Simulation summary

CrMo2N4Nb (P3m1) by v2-sregTM → density of states within about 0.2 eV of the Fermi energy 0.549 states/eV per atom
CNTi2 (C2/m) by r²SCAN → density of states within about 0.2 eV of the Fermi energy 0.312 states/eV per atom
SiSrZn (P-6m2) by HISS → density of states within about 0.2 eV of the Fermi energy 0.215 states/eV per atom, average Fermi velocity 4.244 10⁵ m/s
Zr2Co3Ni (R-3m), +1.5% biaxial strain in the (10-10) plane by optB88-vdW → density of states within about 0.2 eV of the Fermi energy 1.282 states/eV per atom
AgGaSTe (P3m1) by SG4 → density of states within about 0.2 eV of the Fermi energy 0.604 states/eV per atom
CMo2N3Nb2 (P3m1), at a pressure of 1.5 GPa by LDA → density of states within about 0.2 eV of the Fermi energy 0.414 states/eV per atom
Ge2RuV5 (P-4m2), -1.6% uniaxial strain parallel to [100] by HSE06 → density of states within about 0.2 eV of the Fermi energy 0.377 states/eV per atom, E_strained − E_unstrained 3.708 meV/atom, uniaxial stress σ (positive in tension) -5.894 GPa
Zr2VN3 (Immm), +0.5% uniaxial strain along [100] by r²SCAN → density of states within about 0.2 eV of the Fermi energy 0.344 states/eV per atom, spin polarization near the Fermi level 30.74 %, maximum site-projected spin moment 1.964 μ_B
ruthenium sesquisilicide (Ru2Si3) (P-3m1) by AM05 → density of states within about 0.2 eV of the Fermi energy 0.513 states/eV per atom
AlLa2Si2 (Immm) by GGA-PBEsol → density of states within about 0.2 eV of the Fermi energy 0.773 states/eV per atom, G_Hill 48.30 GPa, Hill-averaged Young's modulus 119.5 GPa, Poisson's ratio (Voigt–Reuss–Hill average) 0.237, longitudinal sound velocity v_l (polycrystalline) 5.153 km s⁻¹, polycrystalline shear wave velocity 3.023 km s⁻¹
Ni2Ag2In5Bi (P3m1), at 1 GPa by GGA-PBEsol → density of states within about 0.2 eV of the Fermi energy 0.466 states/eV per atom
Ag3I6Rb (Cmmm) by LDA → density of states within about 0.2 eV of the Fermi energy 0.518 states/eV per atom
C3Cr2Hf2 (R3m), ε_biax = +2% in the (10-10) plane by GGA-PBEsol (remark: doubtful: the average over energy may be far from the value at the Fermi level itself, and can even change the other way) → density of states within about 0.2 eV of the Fermi energy 0.326 states/eV per atom
Ag4Si3Sr2 (I-4m2) by LDA (remark: doubtful) → density of states within about 0.2 eV of the Fermi energy 0.313 states/eV per atom
NiAs-type chromium(II) sulfide (P63/mmc), constrained to the NbS lattice by r2SCAN+rVV10 → density of states within about 0.2 eV of the Fermi energy 0.502 states/eV per atom, average Fermi velocity 3.280 10⁵ m/s, spin polarization near the Fermi level 35.85 %, maximum site-projected spin moment 3.716 μ_B [observed: unstrained CrS (monoclinic, C2/c): ordered moment 3.4 μB (for Cr, neutron diffraction)]
Np (P4/nmm) by BEEF-vdW → density of states within about 0.2 eV of the Fermi energy 2.310 states/eV per atom, average Fermi velocity 2.070 10⁵ m/s, energy difference ΔE with respect to the Pnma phase 65.65 meV/atom
rock-salt ScSe (Fm-3m), -3% biaxial strain in the (111) plane by r²SCAN → density of states within about 0.2 eV of the Fermi energy 0.569 states/eV per atom, average Fermi velocity 6.592 10⁵ m/s, E_strained − E_unstrained 13.40 meV/atom, ⟨σ_∥⟩ (tension positive) -3.447 GPa
AgCSc2Sn (P4/mmm) by HSE06 → density of states within about 0.2 eV of the Fermi energy 0.267 states/eV per atom
Sc4IrNi2Zn (R-3m), -1% uniaxial strain along [1-100] by GGA-PBEsol → density of states within about 0.2 eV of the Fermi energy 0.619 states/eV per atom, E_strained − E_unstrained 0.740 meV/atom, uniaxial stress σ (positive in tension) -1.433 GPa
C3TiV3 (R3m) by r²SCAN → density of states within about 0.2 eV of the Fermi energy 0.683 states/eV per atom
Pd3ScZn2 (P4/mmm) by GGA-PBEsol → density of states within about 0.2 eV of the Fermi energy 0.314 states/eV per atom
Co2RuTa (P4/mmm) by r²SCAN → density of states within about 0.2 eV of the Fermi energy 0.897 states/eV per atom, average Fermi velocity 3.449 10⁵ m/s
Ge4Pt2Ta3Zr (Cm), -1% uniaxial strain parallel to [001] by GGA-PBEsol → density of states within about 0.2 eV of the Fermi energy 0.384 states/eV per atom, E_strained − E_unstrained 0.489 meV/atom, uniaxial stress σ (positive in tension) -0.782 GPa
MAX-phase CGaTa2, under biaxial strain of +2% in the (0001) plane, other dimensions fixed by GGA-PBEsol → density of states within about 0.2 eV of the Fermi energy 0.410 states/eV per atom, E_strained − E_unstrained 14.93 meV/atom, ⟨σ_∥⟩ (tension positive) 8.414 GPa